Relaxed structures from a DFT study of the aqueous cleavage of the Si-O bond of Si(OH)3-OSi(NH2)3 (a cluster model of silicon oxynitride) by water; 3 further explicit waters

They can include metastable forms and fragments. Learned potentials proposed many of the starting structures.

The reactants' complex (17 H, 3 N, 8 O and 2 Si atoms, singlet), relaxed in B3LYP-D4 in a continuum of water:
30
pbc="F F F"
N 1.78 -0.388 -0.712
Si 0.195 -0.994 -0.987
N 0.222 -2.635 -0.444
N -0.225 -0.558 -2.602
O -0.988 -0.293 -0.096
Si -1.558 0.27 1.316
O -2.902 -0.616 1.629
O -0.424 0.103 2.49
O -1.962 1.839 1.2
O 0.051 2.281 -2.609
O 1.789 1.591 1.367
O -0.017 3.223 0.006
O 0.749 -2.318 2.333
H 2.47 -1.016 -0.302
H 2.215 0.175 -1.443
H -0.677 -3.12 -0.411
H 0.912 -3.255 -0.869
H 0.374 -0.912 -3.349
H -1.201 -0.684 -2.875
H -3.365 -0.476 2.468
H 0.013 -0.792 2.54
H -1.287 2.432 0.757
H -0.066 1.295 -2.65
H -0.689 2.642 -3.119
H 1.139 1.196 1.981
H 1.841 0.915 0.645
H 0.719 2.75 0.462
H 0.008 2.892 -0.925
H 0.599 -2.534 1.373
H 0.284 -3.011 2.825

The products' complex (17 H, 3 N, 8 O and 2 Si atoms, singlet), relaxed in B3LYP-D4 in a continuum of water:
30
pbc="F F F"
N 1.627 2.858 -0.612
Si 1.283 1.193 -0.485
N 2.604 0.202 -1.005
N 0.832 0.948 1.167
O 0.048 0.626 -1.436
Si -1.392 -2.175 0.356
O -1.072 -1.821 -1.207
O -1.984 -3.704 0.267
O -0.041 -2.047 1.269
O -2.544 -1.247 1.046
O -2.277 1.966 -1.189
O -1.896 1.365 1.451
O 2.321 -2.374 0.073
H 1.008 3.551 -0.197
H 2.081 3.229 -1.445
H 2.681 0.055 -2.014
H 3.526 0.458 -0.649
H 0.698 -0.025 1.454
H 1.399 1.428 1.866
H -0.613 -0.957 -1.365
H -2.336 -4.107 1.074
H 0.835 -2.247 0.832
H -0.803 1.142 -1.421
H -2.335 -0.301 1.255
H -3.018 1.451 -1.543
H -2.313 1.833 -0.211
H -2.144 1.842 2.257
H -0.894 1.338 1.429
H 2.286 -3.004 -0.663
H 2.433 -1.477 -0.355

An intermediate (17 H, 3 N, 8 O and 2 Si atoms, singlet), relaxed in B3LYP-D4 in a continuum of water:
30
pbc="F F F"
N 1.98 -0.872 0.052
Si 0.447 -1.093 -0.717
N -0.136 -2.715 -0.639
N 0.629 -0.503 -2.336
O -0.659 -0.219 0.086
Si -1.147 0.882 1.208
O -2.533 1.747 0.861
O -1.904 -0.323 2.202
O -0.05 1.416 2.349
O -0.956 1.828 -2.425
O 2.347 1.919 0.095
O -0.302 2.302 0.121
O -0.694 -2.823 2.22
H 2.027 -1.103 1.046
H 2.787 -1.288 -0.414
H 0.462 -3.444 -1.032
H -1.096 -2.88 -0.946
H 1.52 -0.065 -2.575
H 0.359 -1.13 -3.094
H -3.335 1.314 1.187
H -2.3 -0.005 3.026
H -0.055 0.885 3.159
H -0.568 2.429 -3.079
H -0.418 0.99 -2.486
H 2.749 2.198 -0.742
H 2.319 0.923 0.054
H 0.696 2.238 0.116
H -0.576 2.235 -0.838
H -0.461 -2.904 1.266
H -1.135 -1.943 2.274

An intermediate (17 H, 3 N, 8 O and 2 Si atoms, singlet), relaxed in B3LYP-D4 in a continuum of water:
30
pbc="F F F"
N -3.055 0.41 0.191
Si -1.385 0.699 0.134
N -1.056 2.117 0.992
N -1.072 0.945 -1.673
O -0.303 -0.429 0.516
Si 0.08 -2.083 -0.109
O -1.207 -1.913 -1.199
O 0.547 -3.663 -0.711
O -0.218 -2.718 1.427
O 1.76 1.016 -1.7
O 1.684 0.432 2.179
O 2.44 2.513 0.561
O 1.599 -1.472 -0.554
H -3.557 0.533 1.068
H -3.478 -0.324 -0.373
H -0.109 2.377 1.254
H -1.677 2.92 0.951
H -1.591 1.725 -2.089
H -1.313 0.084 -2.183
H -1.282 -2.665 -1.803
H -0.006 -4.384 -0.381
H -0.548 -2.049 2.042
H -0.047 1.102 -1.824
H 2.033 1.602 -0.957
H 1.254 0.714 3
H 0.95 0.086 1.611
H 3.391 2.67 0.657
H 2.227 1.801 1.215
H 2.169 -2.155 -0.936
H 1.77 0.11 -1.306
